DFT results

Formula	Symmetry	Functional	Formation energy [eV per atom]
trigonal HgZn$_{2}$Te$_{3}$	P3m1	r2SCAN	-0.42